DFT results

Crystal & System & Theory & Atomic charge of Cu from Bader analysis [e] & Combined Bader charge of the ligands [e] & Δz of the Cu atom (positive outward) [Å] & Smallest bond length linking the copper atom to the surface [Å] & Number of surface bonds retained by the Cu atom \\
\hline
Cu(111) with an adatom & added Cu atom (originally bonded to 3 Cu) carrying 1 CH3COO, 1.37 nm² surface cell & r²SCAN+rVV10 & 0.35 & -0.67 & -0.01 & 2.36 & 3 \\